{"compound": "clean Si(001)-(2×1) capped with a single atomic layer of Sb", "system": "neutral Al atom on Si's site, 2.36 nm² cell", "method": "RPBE//r2SCAN+rVV10", "remark": "r2SCAN+rVV10 missed its lab check; includes a rearrangement of the surface; its electronic state is in doubt", "segregation energy from the ninth to the third atomic layer (under a dimer row), negative if favourable [eV]": 0.09}
{"compound": "clean Si(001)-2×1, with its top layer of P", "system": "neutral Sn atom on Si's site, 2.36 nm² cell", "method": "RPBE//r2SCAN+rVV10", "remark": "r2SCAN+rVV10 missed its lab check; includes a rearrangement of the surface", "segregation energy from the ninth atomic layer to the third atomic layer (under a dimer row) (negative if favourable) [eV]": 0.36}
{"compound": "clean Si(001)-(2×1) capped with a single atomic layer of Sb", "system": "neutral P atom on Si's site, 2.36 nm² cell", "method": "HSE06-D3(BJ)//r2SCAN+rVV10", "remark": "r2SCAN+rVV10 missed its lab check; includes a rearrangement of the surface; its electronic state is in doubt", "segregation energy from the ninth to the third atomic layer (under a dimer row), negative if favourable [eV]": -0.13}
{"compound": "clean Si(001)-(2×1) capped with a single atomic layer of Sb", "system": "neutral Sb atom on Si's site, 2.36 nm² cell", "method": "HSE06-D3(BJ)//r2SCAN+rVV10", "remark": "r2SCAN+rVV10 missed its lab check; includes a rearrangement of the surface; its electronic state is in doubt", "segregation energy from the ninth to the third atomic layer (under a dimer row), negative if favourable [eV]": 0.17}
{"compound": "clean 2-layer Ge/Si(001)-2×1", "system": "neutral Ga atom on Si's site, 2.36 nm² cell", "method": "rev-vdW-DF2//r2SCAN+rVV10", "remark": "r2SCAN+rVV10 missed its lab check; includes a rearrangement of the surface", "segregation energy from the ninth to the third atomic layer (under a dimer row), negative if favourable [eV]": -0.30}